Formula & Symmetry & Theory & Plasma energy ħω_p [eV] & Fermi velocity v$_F$ (rms) [×10⁵ m/s] & ρ$_{0λ}$ product [×10⁻¹⁶ Ω m²] & Lowest Drude plasma frequency [eV] & max. plasma freq. [eV] & Best-axis ρλ [×10⁻¹⁶ Ω m²] \\
\hline
SnAg$_2$La$_2$ & P4/mbm & r²SCAN & 3.15 & 4.15 & 21.6 & 2.88 & 3.28 & 20.2 \\
Zn$_4$Sr$_3$Ba$_2$ & P2$_1$/c & r²SCAN & 1.65 & 2.14 & 42.4 & 1.54 & 1.71 & 38.6 \\
Ga$_2$CuRhLa & P4/nmm & r²SCAN & 4.18 & 5.03 & 15.6 & 3.76 & 4.37 & 14.0 \\
PtCu2Zn8 & Imm2 & r²SCAN & 6.45 & 9.42 & 11.8 & 5.39 & 7.22 & 9.95 \\
Ba2Ca3Al5Si5 & P-6m2 & r²SCAN & 3.32 & 5.18 & 24.6 & 1.82 & 3.85 & 18.7 \\
SnZn$_2$Y$_2$ & P4/mbm & r²SCAN & 2.78 & 4.57 & 32.4 & 2.72 & 2.90 & 28.8 \\
Zn$_2$AgCa$_3$ & P4/mmm & r²SCAN & 5.74 & 6.73 & 11.1 & 5.68 & 5.78 & 10.9 \\
Zn$_4$Ag$_2$La & I4/mmm & r²SCAN & 4.80 & 7.30 & 16.2 & 4.45 & 5.43 & 13.1 \\
AlPt$_2$SrSi & I$\bar{4}$m2 & r²SCAN & 5.62 & 7.24 & 11.8 & 3.28 & 6.49 & 8.88 \\
Zn$_2$Ag$_7$MgSb$_2$ & Cmmm & r²SCAN & 5.15 & 8.23 & 16.0 & 4.71 & 5.57 & 13.9 \\
Sr8Ca3 & C2/m & r²SCAN & 2.95 & 4.47 & 28.1 & 2.84 & 3.07 & 26.5 \\
Al$_3$InPt$_2$Sc$_2$ & Cm & r²SCAN & 3.88 & 5.34 & 19.0 & 2.84 & 4.86 & 12.5 \\